DFT results

amorphous GaZnO_x (Ga/Zn = 1/1), Ga atom (bonded to 5 O; 1.90 Å from the defect) at an O vacancy (charge +2; the missing O was bonded to 2 Ga and 1 Zn; nearest metals Ga at 1.9 Å, Ga at 2.0 Å, Zn at 2.2 Å, Zn at 3.1 Å and Ga at 3.2 Å)
functional: LAK on r2SCAN geometries
remark: such values missed their lab check; a learned potential made the glass
quadrupole coupling C_Q of ⁷¹Ga: 5.4 MHz

HF-adsorbed hydroxylated anatase TiO2 (001) surface, 4.7 terminal OH groups/nm², coverage 0.78 per nm², intact
functional: RPBE-D3//r2SCAN+rVV10
remark: not checked against measurements; the real surface's reconstruction is left out; at best metastable, as a reacted form is lower in r2SCAN+rVV10
adsorption energy (negative if bound): -0.57 eV

CH2N(a) → CH2(a) + N(a) on the Mo(321) facet
functional: RPBE//rev-vdW-DF2
remark: not checked against measurements
reaction energy (each species adsorbed separately): -0.35 eV

WF6 on the bare GaAs(110) surface, coverage 0.74 per nm², intact
functional: r2SCAN+rVV10
shortest bond from adsorbate W to surface As: 2.83 Å
largest change in W-F bond length on adsorption: 0.099 Å

monoclinic (P21/c) Hf0.5Zr0.5O2 with Y on 6.25% of the cation sites and Ta on 6.25% of the cation sites, clamped to the polar phase's (001) plane at -2% biaxial strain, in its own lowest orientation, one quasi-random Hf14Zr14Y2Ta2O64 cell
functional: r2SCAN+rVV10
mean Bader charge of Y: 2.23 e
mean Bader charge of Hf: 2.71 e
mean Bader charge of Zr: 2.68 e
mean Bader charge of Ta: 3.03 e
mean Bader charge of O: -1.34 e

TiSi [Pnma], 0.2 at.% excess Ti
functional: RPBE + transition-state theory with r2SCAN vibrations
remark: the same calculation in r2SCAN missed its lab check on diffusion in compounds; leaves out a mechanism that could be faster; a lower path may exist
Arrhenius activation energy at 300 °C of the net-transport (not tracer) diffusivity of whole formula units (along b): 1.31 eV
log10 of the net-transport (not tracer) diffusivity of whole formula units in cm²/s at 100 °C (along b): -22.8
log10 of the net-transport (not tracer) diffusivity of whole formula units in cm²/s at 300 °C (along b): -16.5
log10 of the net-transport (not tracer) diffusivity of whole formula units in cm²/s at 400 °C (along b): -14.8

HfAl [#63], 0.2 at.% excess Al
functional: r2SCAN + transition-state theory with r2SCAN vibrations
remark: this method missed its lab check on diffusion in compounds; a lower path may exist
Arrhenius activation energy at 300 °C of the net-transport (not tracer) diffusivity of Al (along c): 3.99 eV
log10 of the net-transport (not tracer) diffusivity of Al in cm²/s at 100 °C (along c): -53.4
log10 of the net-transport (not tracer) diffusivity of Al in cm²/s at 300 °C (along c): -34.6
log10 of the net-transport (not tracer) diffusivity of Al in cm²/s at 400 °C (along c): -29.4
prefactor of the net-transport (not tracer) diffusivity of Al (along c): 3 cm²/s
activation volume of the net-transport (not tracer) diffusivity of Al (along c): 0.75 atomic volumes

Ta2O5 (amorphous), reaction Ta-O + H2O → Ta-OH + H-O of one molecule with one Ta-O bond, at one 2.05 Å bond picked as typical, with the attacked Ta bonded to 6 O, and the leaving O to 3 Ta at angles of 108° and 124° to the bond
functional: transition-state theory on r2SCAN+rVV10
remark: not checked against measurements; a learned potential made the glass; other bonds change too; may be several orders of magnitude too high; the search is unsure in glasses with a metal; rough, as the saddle's unstable mode wasn't resolved; the attacked bond doesn't fully break; a higher saddle may lie on the way; no tunnelling or back reaction
log10 of the rate constant in s⁻¹ (once the molecule is beside the bond, 25 °C): -1.2
log10 of the rate per bond in s⁻¹ (in equilibrium with the gas at 1 bar, 25 °C): -13.7

aqueous Si(OH)2F-OSi(OH)3 + H3PO4 + H3O⁺ reaction (Si–O cleavage, SiO2 cluster model), 3 further explicit waters, etchant at 1 mol/L, its parts already together, an alternative to the lowest path found, associative path
functional: r2SCAN-D4/SMD//B3LYP-D4
remark: this method missed its lab check
Gibbs energy barrier at 25 °C (largest rise from the reactants or any minimum reached first): 50.5 kJ/mol

adsorbed ruthenium cluster of 6 atoms on single-layer MoSe2, unreacted with the surface
functional: DFT-PBEsol
remark: the same calculation in r2SCAN+rVV10 missed its lab check; its magnetic state differs between methods
energy of the heaped or upright form less the flat-lying form: -2.02 eV

gaseous GaMe(NH2)2, name: diamido(methyl)gallium
functional: CCSD(T)//ωB97X-D3(BJ)
remark: not checked against measurements
adiabatic ionization energy: 8.73 eV

cubic boron arsenide [#216], Fe_B defect, charge +1, no free-carrier scattering, 1e20 defects/cm³
functional: PBEsol (partly with r2SCAN force constants) + T-matrix and Boltzmann transport
remark: the same calculation in r2SCAN missed its lab check on dopants that give free carriers; from a small supercell, whose images affect the defect strongly
lattice thermal conductivity at 200 K: 218 W/(m K)
lattice thermal conductivity at 400 K: 135 W/(m K)
lattice thermal conductivity at 600 K: 104 W/(m K)

tungsten carbide (WC) [#187], free-standing 1.85 nm thick (0001) film, 13 atomic layers, both faces W-terminated
functional: RPBE on rescaled r2SCAN geometries
density of states at the Fermi level: 0.165 states/(eV atom)

O_3≡Si• defect near the SiO2/Si(001) interface (model 4), 3.3 Å into the amorphous SiO2 from interface 1, total charge 0, reaction: Si• + H2 → Si-H + H
functional: RPBE
remark: one path at one site in one model; the products have a lower arrangement; the same calculation in HSE06 missed its lab check
energy of the final state relative to the neutral dangling bond alone and H2 in the gas: 0.75 eV

amorphous SiO2 with 4.1 OH per nm², reaction [C5H9O2]* + Ru(tmm)(CO)3 → [C5H9O2]Ru(tmm)(CO)2* + CO (Ru(tmm)(CO)3 = tricarbonyl(trimethylenemethane)ruthenium) at a full inhibitor layer of pivalic acid (bound by tBuCOOH + OH* → C5H9O2* + H2O; 2.8 per nm²), 1.45 nm² cell, gas at 10 Pa
functional: transition-state theory on r2SCAN+rVV10
remark: not checked against measurements; an unconfirmed saddle; one patch of a glass that a learned potential made; the slab has a lower form; with estimated vibrations
log10 of the net rate per site in s⁻¹, ignoring competing reactions (150 °C): -20.5
log10 of the net rate per site in s⁻¹, ignoring competing reactions (250 °C): -16.9
log10 of the net rate per site in s⁻¹, ignoring competing reactions (350 °C): -14.5

transfer of the CH2C(CH)CH2 ligand from adsorbed Ru(CH2C(CH)CH2) to the Ru(10-11) surface, giving Ru* and CH2C(CH)CH2*
functional: r2SCAN+rVV10//rev-vdW-DF2
remark: this method puts whole depositions too far uphill
reaction energy (each species adsorbed separately): 0.08 eV